The band of the symmetric Si-Cl stretch of Cl bonded to Si (one mode per cell) at the reacting site after the step O-SiMe3* + SiCl4 → O-SiCl3* + SiMe3Cl (earlier: SiMe3(NMe2) binds at O-H and loses NMe2 as HNMe2) on hydroxylated (101) face of α-cristobalite SiO₂ with 4.9 OH nm⁻² present as single silanols (1.6 nm² per periodic cell) was studied in r2SCAN+rVV10 (remark: the product may have lower forms), where its average bond length for the stretching mode equals 2.025 Å and its axial component of the bond's Cartesian interatomic force constant equals 15.7 eV/Å².